First-principles data

YSc2AlC (P4/mmm), neutral Y-on-Al antisite, 30-atom cell, from the pure elements by GGA-PBEsol => defect formation energy 3.16 eV
LiCuAl2Se4 (I-4), neutral point defect Al_Cu, pure-element reservoirs, 64-atom supercell by rev-vdW-DF2 (remark: doubtful: it includes the strain energy of another functional's geometry) => defect formation energy 2.06 eV
CaYPd6 (P4/mmm), neutral point defect V_Pd (next to 8 Pd and 4 Y), pure-element reservoirs, 32-atom supercell by r²SCAN => defect formation energy 1.38 eV
Sc2InN (Cmcm), neutral point defect V_Sc (4-fold site), pure-element reservoirs, 32-atom supercell by GGA-PBEsol => defect formation energy 3.50 eV
MgCd2Zn3S6 (P3m1), neutral point defect Mg_Zn (site 2 of 3), pure-element reservoirs, 48-atom supercell by GGA-PBEsol => defect formation energy -1.20 eV
ZrTi3N (Pm-3m), neutral point defect Ti_Zr, pure-element reservoirs, 35-atom supercell by LDA (remark: doubtful: it includes the strain energy of another functional's geometry) => defect formation energy 0.08 eV
Sr3Zn3Al (P-1), neutral point defect V_Zn (next to 2 Zn), pure-element reservoirs, 28-atom supercell by r²SCAN => defect formation energy 0.71 eV
V2CuAl (P4/mmm), neutral point defect Al_V, pure-element reservoirs, 32-atom supercell by GGA-PBEsol => defect formation energy -0.07 eV